Computed values

1. MgSSe2Zn2(010) (Imm2), 10.0 Å film: PBEsol electron affinity 3.82 eV